DFT results

DFT-r2SCAN predicts that PtZnGa₂ [Cmcm, no. 63] has a formation energy of -0.44 eV per atom.
DFT-r2SCAN gives Ti₆In₂Si [P6̄2m, no. 189] a log moment slope with log volume of 1.85 and a hydrostatic bulk modulus of 104 GPa.
r2SCAN+rVV10 shifted to the HSE06 gap predicts that HfHSeBr [R3m] has an onset of direct absorption at 1 per μm of 3.01 eV, a computed onset above band gap of 0.32 eV, an onset of direct absorption at 10 per μm of 3.07 eV, a direct absorption at 589 nm of 0.00 per μm and an efficiency of an ideal solar cell 0.5 μm thick by direct absorption of 3.9 %.
DFT-r2SCAN gives Sr₃Pd₄Zn₄ [Immm, no. 71] an interband ε2 (0.5 eV) of 75, an interband ε2 (0.75 eV) of 33, an interband ε2 (1 eV) of 27, an interband ε2 (1.25 eV) of 23, an interband ε2 (1.5 eV) of 16 and an interband ε2 (2 eV) of 13.